First-principles data

At the LDA level, TaTiNb4Si4 [P4/m, tetragonal] shows a calculated E_gap of 0.00 eV.